Simulation summary

DFT-r2SCAN predicts that SnAg₂Y₂ [P4/mbm] has an avg. Bader charge (Y) of 1.66 e, an avg. Bader charge (Ag) of -1.25 e and an avg. Bader charge (Sn) of -0.83 e.

r2SCAN+rVV10 gives Ba2OS [R-3m] a first-neighbor distance r(Ba–O) of 2.84 Å and a first-neighbor distance r(Ba–S) of 3.11 Å.

r2SCAN+U shifted to the HSE06 gap predicts that SnNiCdO₄ [Imma] has an index of refraction for a-polarized light (589 nm) of 2.03, a n (E ∥ b, λ = 589 nm) of 2.08 and a refractive index at 589 nm for light polarized along c of 2.06.

DFT-r2SCAN predicts that AuSc₂Ge₂ [P4/mbm] has a mean imaginary part of the interband dielectric function from 800 to 2500 nm of 23.